First-principles data

1. CaMnS3 (P63mc): PBE maximum atom-resolved spin moment 2.771 μB
2. H$_{4}$InNF$_{4}$ (I4/mcm, tetragonal): PBE+D3(BJ) mean atomic volume 10.9 A^3/atom
3. ordered Ca$_{0.5}$Sr$_{0.5}$TiO$_{3}$ (Fm-3m, cubic): PBEsol formation energy per atom -3.24 eV/atom
4. La$_{4}$Mn$_{3}$Sb$_{8}$ (P-4m2, tetragonal): PBE total magnetic moment per atom 0.28 Bohr magnetons per atom
5. Cs$_{2}$FCl (R-3m, rhombohedral), biaxial ε$_{∥}$ = -1.2%, (0001) plane: PBEsol (remark: without LO-TO splitting) top zone-centre optical mode 178 cm⁻¹
6. SnGeO4 (I41md), +3% biaxial strain in the (001) plane, other dimensions held: PBEsol (remark: without LO-TO splitting) top zone-centre optical mode 727 cm⁻¹
7. MgSnTa$_{2}$O$_{8}$ (Amm2, orthorhombic), biaxial ε$_{∥}$ = +0.5%, (010) plane: r²SCAN computed bandgap 2.66 eV
8. Ge$_{5}$Si (Imm2, orthorhombic), biaxial ε$_{∥}$ = +1.5%, (001) plane: r²SCAN directionally averaged hole effective mass (harmonic mean) 0.074 mₑ, energy difference ΔE with respect to the unstrained lattice 4.479 meV atom⁻¹, mean in-plane stress σ$_{∥}$ (positive = tensile) 2.097 GPa